According to rev-vdW-DF2, Ru(CO)4/RuAl(110) with mixed Al/Ru termination (remark: this method missed its lab check on binding energies; a bond is so stretched that an adsorbate may be little more than its pieces; a ligand is bound by another atom than usual) has a harmonic free energy of adsorption at 10 Pa (200 °C) of -3.72 eV, a harmonic free energy of adsorption at 10 Pa (300 °C) of -3.38 eV and a harmonic free energy of adsorption at 10 Pa (400 °C) of -3.04 eV. According to LAK on r²SCAN geometries, a Zn atom (bonded to 4 O; 2.70 Å from the defect) at interstitial H (charge -1; as a hydroxyl; nearest metals Zn at 2.7 Å, In at 2.7 Å, In at 3.1 Å, Zn at 3.2 Å and Ga at 3.3 Å) in amorphous In-Ga-Zn oxide (In:Ga:Zn = 1:4:1) (remark: such values missed their lab check; a learned potential made the glass; metals trap two of the electrons, and in HSE06 such forms are almost never as stable as charge +1) has a quadrupole coupling C_Q of ⁶⁷Zn of -22.0 MHz. According to LAK on r²SCAN geometries, the 3C polytype of SiC (F-43m) with titanium substituting for 6.25% of the silicon at a dopant density of 3.0×10²¹ cm⁻³ (without spin-orbit coupling, periodic arrangement of neutral dopant atoms, undoped bulk r2SCAN cell dimensions) (remark: not checked against measurements) has a mean energy of the lowest Ti d level in the conduction band (above the valence band edge) of 3.44 eV, a bottom of the lowest Ti d level in the conduction band (above the valence band edge) of 2.92 eV, a top of the lowest Ti d level in the conduction band (above the valence band edge) of 4.00 eV, a filling of the lowest Ti d level in the conduction band of 0.0 % and a share on Ti of the lowest Ti d level in the conduction band of 69 %. According to HISS, the O_i defect in periclase (MgO) (net magnetization 0 μB (q = 0), 1 μB (q = -1)) (remark: a lower electronic state was found; one charge is never the lowest (negative U); such barriers missed their lab check, and real ones can be far lower) has a classical capture barrier from the configuration-coordinate curves (electron capture at charge 0) of 0.38 eV and a classical capture barrier from the configuration-coordinate curves (hole capture at charge -1) of 0.87 eV. At the ωB97M-V/SMD//B3LYP-D4 level, the first intermediate in the aqueous cleavage of the Ti-O bond of Ti(OH)3-OSi(OH)3 (a cluster model of a silicate of Ti) by H2O2 (keeping its O-O bond) (3 further explicit waters, etchant at 1 mol/L, a path on which the metal first binds the new group; at this point: with the bond whole and a new group other than water on the metal) shows a Ti-O Wiberg bond order (bond to the leaving group) of 0.94, an intrinsic atomic orbital charge on the central Ti of 1.53 e and an intrinsic atomic orbital charge on the leaving O of -0.88 e. At the DFT (r2SCAN) level, the recoil ejection of SiHCl from the surface of H-terminated Si(100)-(2×1) (one H per dimer atom) after addition of 2.5 HCl per nm² (whole SiHCl group kicked along the outward surface normal, 2 Si–Si bonds to the surface, group's Si atom 3.12 Å below the topmost atom, 1.18 nm² cell, 0 K) (remark: Bader's method divides the host's own bonds unreliably) shows a Bader charge of the kicked Si (before the kick) of 1.19 e and a mean Bader charge of the Si bonded to it (before the kick) of 0.01 e. According to LAK on r²SCAN geometries, an O atom (bonded to 2 Ga and 1 Zn; 3.06 Å from the defect) at interstitial H (charge -1; as a hydroxyl; nearest metals Ga at 2.5 Å, Zn at 2.5 Å, Ga at 2.5 Å, Ga at 2.7 Å and Ga at 2.8 Å) in amorphous oxide of Ga and Zn in the atomic ratio 2:1 (remark: such values missed their lab check; a learned potential made the glass; metals trap two of the electrons) has a quadrupole coupling C_Q of ¹⁷O of 4.94 MHz. According to rev-vdW-DF2, adsorbed TaCl on the Si-terminated (10-12) surface of TaSi2 at a preadsorbed Si coverage of 15.7 atoms nm⁻² (slab area 1.53 × 10⁻¹⁴ cm² per cell) (remark: an adsorbed state may be short-lived; the layer has a lower arrangement that the search missed; the layer is metastable) has a shortest bond from adsorbate Ta to surface Si of 2.52 Å, a shortest bond from adsorbate Ta to surface Ta of 3.29 Å and a Ta-Cl bond length within the adsorbate of 2.35 Å.